Computed values

Compound; System; Method; Remark; Excess stress per face along the cell's 7.16 Å edge (positive if tensile) [N/m]; Excess stress per face perpendicular to the cell's 7.16 Å edge (positive if tensile) [N/m]; Magnitude of the shear excess stress per face along the cell's 7.16 Å edge [N/m]
5-cation-layer free-standing (111) slab of cubic P-43m HfO₂; H₂O adsorbed on both faces, 4 per 44 Å² on each; r²SCAN+rVV10; "not checked against measurements; the film left that phase as it relaxed, and what it became depends on the search"; -1.17; -4.60; 0.45